DFT results

- Ti$_{2}$VSi$_{2}$Ge [Cmmm]: PBEsol energy of formation -0.50 eV/atom
- Ca$_{4}$PSbO [I4mm]: r2SCAN energy of formation -1.88 eV/atom
- InS [F$\bar{4}$3m]: PET-OMat-S (machine-learned potential) (remark: doubtful: it includes the strain energy of another functional's geometry) energy of formation -0.27 eV/atom; vs experiment: InS (Pnnm): formation enthalpy -33.6 kcal/mol (298 K, combustion calorimetry)
- HfMoCN [P$\bar{6}$]: r²SCAN+SOC energy of formation -0.61 eV/atom